First-principles data

LDA gives Mo$_2$STe$_3$ (#164) (P3m1 configuration, 14% heteroatomic pairs) an energy of formation of -0.44 eV per atom. PBEsol gives AuCd$_2$AlTe$_4$ (#121) an energy of formation of -0.30 eV per atom. r2SCAN predicts that Sr$_2$Pt$_4$Si$_3$ (#119) has an energy of formation of -0.93 eV per atom. r2SCAN predicts that Mg$_7$Sn (#187) has an energy of formation of -0.04 eV per atom. HSE06 gives AgSeO2F (P21/m) an energy of formation of -0.86 eV per atom. AM05 gives Ba$_2$PtFeZn$_6$ (#225) (remark: doubtful: it includes the strain energy of another functional's geometry) an energy of formation of -0.17 eV per atom. r2SCAN predicts that Na$_3$RhO$_4$ (#139) has an energy of formation of -1.21 eV per atom. SCAN+rVV10 predicts that LaInS$_2$ (#166) has an energy of formation of -1.66 eV per atom. LDA gives MoPt3Te8 (C2/m) (remark: doubtful: it includes the strain energy of another functional's geometry) an energy of formation of -0.17 eV per atom. PBEsol predicts that BeAu$_2$F$_4$ (#121) has an energy of formation of -1.45 eV per atom. LDA gives Sb$_2$Al$_2$NAs$_3$ (#115) an energy of formation of 0.05 eV per atom. TPSS predicts that Rb$_2$PdNiH$_6$ (#164) (remark: doubtful: it includes the strain energy of another functional's geometry) has an energy of formation of -0.13 eV per atom. MACE-MPA-0+D3(BJ) (machine-learned potential) gives CaSc$_2$HfO$_6$ (#123) an energy of formation of -3.03 eV per atom. BLYP gives Ba$_2$SrAlO (#123) an energy of formation of -1.22 eV per atom. r2SCAN+rVV10 predicts that Rh$_2$NiCuAl$_4$ (#38) has an energy of formation of -0.78 eV per atom. HSE06 predicts that Hf$_5$TaGeC$_3$ (#156) (remark: doubtful: it includes the strain energy of another functional's geometry) has an energy of formation of -0.61 eV per atom.